r2SCAN+rVV10 gives an unsupported (110) nanosheet comprising 7 cationic layers of m-ZrO2 (P21/c) (nothing adsorbed on either face) (remark: not checked against measurements) an average bond length of 2-fold coordinated O at the surface with the higher vacuum level of 2.02 Å, a mean net atomic charge from Bader analysis for oxygen bonded to 2 cations at the surface with the higher vacuum energy level of -1.26 e, an average bond length of 3-fold coordinated O at the surface with the higher vacuum level of 2.18 Å and a mean net atomic charge from Bader analysis for oxygen bonded to 3 cations at the surface with the higher vacuum energy level of -1.34 e.

r2SCAN+rVV10 predicts that a substrate-free ultrathin film of anatase-type TiO2 (parent space group I41/amd, (001) orientation, 2 cation layers) (nothing adsorbed on either face) (remark: not checked against measurements) has an average surface M–O_2c bond length of 1.98 Å, an average q_Bader of surface O bound to 2 cations of -1.08 e, an average surface M–O_3c bond length of 1.93 Å and an average q_Bader of surface O bound to 3 cations of -1.18 e.

r2SCAN+rVV10 gives a free-standing (112) film of 8 cation layers cut from tetragonal (P42/nmc) HfO2 (indexed on a 3.6 × 3.6 × 5.2 Å cell, with 1 × (O added as a peroxide) on each face per 36 Å² cell) (remark: not checked against measurements) an average bond length of 2-fold coordinated O at the surface with the lower vacuum level of 2.02 Å, an avg. O Bader charge (bound to 2 cations, lower-E_vac face) of -1.25 e, an average bond length of 3-fold coordinated O at the surface with the lower vacuum level of 2.09 Å, an avg. O Bader charge (bound to 3 cations, lower-E_vac face) of -1.30 e, a mean bond length of peroxide O bound to 2 cations (at the face with the lower vacuum level) of 2.20 Å and a mean Bader charge of peroxide O bound to 2 cations (at the face with the lower vacuum level) of -0.68 e.

r2SCAN+rVV10 gives a free-standing (011) slab of polar orthorhombic (Pca21) Hf0.5Zr0.5O2 with 8 cation layers (polar axis c, Hf and Zr in alternate planes, with 1 × (O²⁻ added on the positive face and O²⁻ taken off on the negative face) per 37 Å² cell) (remark: not checked against measurements; it may have no barrier to the lower form; only metastable) an avg. O bond length (O CN = 2, negative polar face) of 2.05 Å, a mean Bader charge on O atoms coordinated to 2 cations on the negatively poled surface of -1.33 e, an avg. O bond length (O CN = 3, negative polar face) of 2.12 Å and a mean Bader charge on O atoms coordinated to 3 cations on the negatively poled surface of -1.32 e.

r2SCAN+rVV10 predicts that free-standing wz-AlN(10-10) (bulk space group P6_3mc, thickness of 6 cation layers) (4 adsorbed H2O per face in a 2×1 cell (31 Å²)) (remark: not checked against measurements) has an average surface M–O_2c bond length of 1.72 Å, an average q_Bader of surface O bound to 2 cations of -1.64 e, a mean d(M–OH) for surface OH bonded to 1 cation of 1.73 Å and an average Bader charge per surface OH with 1 cation neighbor of -0.86 e.

r2SCAN+rVV10 predicts that a free-standing GeO2(101) thin film (rutile, P42/mnm, 4 cation layers) (nothing adsorbed on either face) (remark: not checked against measurements) has an average surface M–O_2c bond length of 1.83 Å and an average q_Bader of surface O bound to 2 cations of -1.22 e.

r2SCAN+rVV10 gives a free-standing (110) film of 4 cation layers cut from rutile (P42/mnm) SnO2 (in-plane lattice relaxed, with areas as cut, bare) (remark: not checked against measurements) an average surface M–O_2c bond length of 1.97 Å, an average q_Bader of surface O bound to 2 cations of -1.20 e, an average surface M–O_3c bond length of 2.07 Å and an average q_Bader of surface O bound to 3 cations of -1.26 e.